With r2SCAN meta-GGA, we obtain for P on Si's site next to interstitial C in 4H-SiC in P63mc (4H polytype, charge -1, C1 but nearly Cs symmetry, local vibrational mode: the 3rd highest of 3, in a phonon gap) a fraction of the mode's kinetic energy on a C atom 1.83 Å from the defect's P atom of 0.26, a kinetic energy distribution (KED) fraction for the P atom in the defect of 0.13, an E_kin(atom)/E_kin(mode) for one C at 1.45 Å from the defect C of 0.12, a kinetic energy distribution (KED) fraction for the C atom in the defect of 0.10, a kinetic energy distribution (KED) fraction for one carbon atom in the vicinity of the defect of 0.08 and a fraction of the mode's kinetic energy on a Si atom 1.93 Å from the defect's C atom of 0.06.
With r2SCAN meta-GGA, we obtain for the Sb(Si)-C(i) complex in diamond cubic Si (charge +1, Cs symmetry, local vibrational mode: the 2nd highest of 3, mainly a stretch of Si-C) a kinetic energy distribution (KED) fraction for the C atom in the defect of 0.76, a fraction of the mode's kinetic energy on a Si atom 1.73 Å from the defect's C atom of 0.21, a fraction of the mode's kinetic energy on a Si atom 1.81 Å from the defect's C atom of 0.03 and a tilt of the defect C atom's oscillation direction away from ⟨100⟩ of 26 deg.